DFT results

With HSE06, we obtain for interstitial H in a stack of orthorhombic Hf0.5Zr0.5O2 between TiN(111) electrodes with 5.6 more O per nm² (5.6 Å from the electrode's outer plane at interface 1, in the orthorhombic Hf0.5Zr0.5O2, 6.3×10¹³ per cm²) (remark: one site in one model; run without spin; only one void was searched; not checked against measurements) a formation energy at the electrode's Fermi level (against H2 molecules) of -0.08 eV.
Calculations on C on O's site in a stack of monoclinic HfO2(010) between TiN(001) electrodes (9.3 Å from the electrode's outer plane at interface 1, in the monoclinic HfO2, at a site bonded to 3 Hf, 9.4×10¹³ per cm²) with LAK (remark: one site in one model; includes a wider rearrangement of the stack; a lone defect's would differ; not checked against measurements) yield a formation energy at the electrode's Fermi level (against graphite and O2 molecules) of 7.25 eV.
Calculations on interstitial H in a heterostructure of monoclinic HfO₂(010) between W(110) electrodes (10.2 Å from the electrode's outer plane at interface 2, in the monoclinic HfO2, 9.4×10¹³ per cm²) with LAK (remark: one site in one model; only one void was searched; not checked against measurements) yield a formation energy at the electrode's Fermi level (against H2 molecules) of 1.54 eV.
With r2SCAN, we obtain for an N vacancy in a TiN(001)–a-Al₂O₃–TiN(001) sandwich containing 5.2 surplus O atoms per nm² (4.3 Å inside the electrode from interface 1, at a site bonded to 6 Ti, 8.6×10¹³ per cm²) (remark: one site in one model; not checked against measurements) a formation energy at the electrode's Fermi level (against N2 molecules) of 3.25 eV.
With PBEsol, we obtain for O on N's site in a stack of monoclinic ZrO2(010) between TiN(001) electrodes with 5.5 more O per nm² (4.3 Å inside the electrode from interface 1, at a site bonded to 6 Ti, 9.2×10¹³ per cm²) (remark: one site in one model; not checked against measurements) a formation energy at the electrode's Fermi level (against O2 molecules and N2 molecules) of -1.54 eV.
With LAK, we obtain for Y_Al in an amorphous-Al₂O₃ stack between Mo(110) electrodes carrying 6.2×10¹⁴ additional O per cm² (2.4 Å from the electrode's outer plane at interface 1, at a site bonded to 5 O, 8.9×10¹³ per cm²) (remark: one site in one model; not checked against measurements) a formation energy at the electrode's Fermi level (against hcp Y and fcc Al) of -0.52 eV.
With HSE06, we obtain for Al on Mo's site in a stack of monoclinic HfO2(010) between Mo(110) electrodes with 5.6 more O per nm² (in the electrode's outer plane at interface 1, at a site bonded to 9 Mo + 2 O, 9.4×10¹³ per cm²) (remark: one site in one model; a hybrid's energy for a metal is a doubtful reference; not checked against measurements) a formation energy at the electrode's Fermi level (against fcc Al and bcc Mo) of -1.28 eV.
With HSE06, we obtain for Mg_Si in an amorphous-SiO₂ stack between Mo(110) electrodes carrying 1.8×10¹⁴ additional O per cm² (3.2 Å from the electrode's outer plane at interface 1, in the amorphous SiO2, at a site bonded to 4 O, 8.9×10¹³ per cm²) (remark: one site in one model; includes another atom's leaving its site; includes a wider rearrangement of the stack; a hybrid's energy for a metal is a doubtful reference; not checked against measurements) a formation energy at the electrode's Fermi level (against hcp Mg and Si) of -2.32 eV.
Calculations on an N vacancy in a stack of amorphous HfO2 between TaN(001) electrodes with 4.8 more O per nm² (4.4 Å inside the electrode from interface 1, at a site bonded to 6 Ta, 8.0×10¹³ per cm²) with LAK (remark: one site in one model; not checked against measurements) yield a formation energy at the electrode's Fermi level (against N2 molecules) of 0.23 eV.
With r2SCAN, we obtain for V_O in Pt(111)/a-ZrO₂/Pt(111) (7.7 Å from the electrode's outer plane at interface 1, in the amorphous ZrO2, at a site bonded to 4 Zr, 9.9×10¹³ per cm²) (remark: one site in one model; the defect moves or rebonds away from this site; includes another atom's leaving its site; includes a wider rearrangement of the stack; a lone defect's would differ; not checked against measurements) a formation energy at the electrode's Fermi level (against O2 molecules) of 2.40 eV, a scavenging energy to move this site's O into the electrode (negative if favourable) (between the electrode's inner atoms) of 3.31 eV and an energy to move this site's O to the nearer interface (negative if favourable) of 0.88 eV.
Calculations on interstitial H in a stack of orthorhombic Hf0.5Zr0.5O2 between W(001) electrodes with 6.0 more O per nm² (3.1 Å inside the electrode from interface 2, 7.5×10¹³ per cm²) with PBEsol (remark: one site in one model; not checked against measurements) yield a formation energy at the electrode's Fermi level (against H2 molecules) of 0.46 eV.
With r2SCAN, we obtain for interstitial H in a stack of amorphous SiO₂ between TiN(001) electrodes with 1.7 extra O per nm² (2.0 Å from the electrode's outer plane at interface 1, 8.6×10¹³ per cm²) (remark: one site in one model; not checked against measurements) a formation energy at the electrode's Fermi level (against H2 molecules) of -0.24 eV.
Calculations on an O vacancy in a stack of monoclinic HfO2(001) between TaC(001) electrodes (2.1 Å from the electrode's outer plane at interface 1, at a site bonded to 2 Hf + 1 Ta, 7.5×10¹³ per cm²) with r2SCAN (remark: one site in one model; includes another atom's leaving its site; not checked against measurements) yield a formation energy at the electrode's Fermi level (against O2 molecules) of 5.14 eV, a scavenging energy to move this site's O into the electrode (negative if favourable) (between the electrode's inner atoms) of 6.35 eV, a scavenging energy to move this site's O into the electrode (negative if favourable) (in a vacancy of C that the electrode already has) of 2.31 eV and an energy to move this site's O to the nearer interface (negative if favourable) of 1.14 eV.
Calculations on a Ta vacancy in a stack of amorphous Al2O3 between TaN(001) electrodes with 4.8 more O per nm² (in the electrode's outer plane at interface 1, at a site bonded to 5 N + 1 O, 8.0×10¹³ per cm²) with PBEsol (remark: one site in one model; not checked against measurements) yield a formation energy at the electrode's Fermi level (against bcc Ta) of 1.53 eV.
With r2SCAN, we obtain for F on O's site in a stack of amorphous HfO2 between Pt(111) electrodes (2.7 Å from the electrode's outer plane at interface 1, at a site bonded to 2 Hf + 1 Pt, 9.9×10¹³ per cm²) (remark: one site in one model; not checked against measurements) a formation energy at the electrode's Fermi level (against F2 molecules and O2 molecules) of -0.90 eV.
Calculations on F substituting for O in a stack of amorphous HfO₂ sandwiched between Ti₃AlC(001) electrodes (1.8 Å from the electrode's outer plane at interface 1, at a site bonded to 1 Al + 2 Hf, 7.2×10¹³ per cm²) with r2SCAN (remark: one site in one model; includes a wider rearrangement of the stack; not checked against measurements) yield a formation energy at the electrode's Fermi level (against F2 molecules and O2 molecules) of 0.73 eV.
With HSE06, we obtain for interstitial O in a stack of amorphous HfO2 and amorphous SiO2 between TiN(001) electrodes with 1.7 more O per nm² (2.0 Å from the electrode's outer plane at interface 2 (with the amorphous SiO2), 8.6×10¹³ per cm²) (remark: one site in one model; not checked against measurements) a formation energy at the electrode's Fermi level (against O2 molecules) of -2.40 eV.
Calculations on V_O in W(110)/a-Al₂O₃/W(110) (5.8 Å from the electrode's outer plane at interface 1, in the amorphous Al2O3, at a site bonded to 4 Al, 8.8×10¹³ per cm²) with LAK (remark: one site in one model; not checked against measurements) yield a formation energy at the electrode's Fermi level (against O2 molecules) of 6.65 eV and a scavenging energy to move this site's O into the electrode (negative if favourable) (between the electrode's inner atoms) of 7.38 eV.
With HSE06, we obtain for B interstitial in an Ru(0001)/amorphous HfO₂/Ru(0001) stack (1.5 Å from the electrode's outer plane at interface 1, 10.5×10¹³ per cm²) (remark: one site in one model; run without spin; not checked against measurements) a formation energy at the electrode's Fermi level (against α-rhombohedral B) of -1.35 eV.
With r2SCAN, we obtain for an interstitial F atom in a stack of amorphous SiO₂ between two Ru(0001) electrodes, with 1.1 excess O atoms per nm² (1.7 Å from the electrode's outer plane at interface 1, 10.5×10¹³ per cm²) (remark: one site in one model; not checked against measurements) a formation energy at the electrode's Fermi level (against F2 molecules) of -3.37 eV.
Calculations on F on O's site in a stack of amorphous SiO2 between W(110) electrodes with 1.8 more O per nm² (9.6 Å from the electrode's outer plane at interface 1, in the amorphous SiO2, at a site bonded to 2 Si, 8.8×10¹³ per cm²) with HSE06 (remark: one site in one model; the defect moves or rebonds away from this site; not checked against measurements) yield a formation energy at the electrode's Fermi level (against F2 molecules and O2 molecules) of 2.00 eV.
Calculations on O substituting for N in a stack of amorphous Ta₂O₅ sandwiched between TiN(001) electrodes (4.2 Å inside the electrode from interface 1, at a site bonded to 6 Ti, 8.6×10¹³ per cm²) with HSE06 (remark: one site in one model; not checked against measurements) yield a formation energy at the electrode's Fermi level (against O2 molecules and N2 molecules) of -1.60 eV.